When TlGaO2 [P4mm] is calculated with LDA (remark: doubtful), the hole mass (harmonic mean over directions) is 1.149 m_e.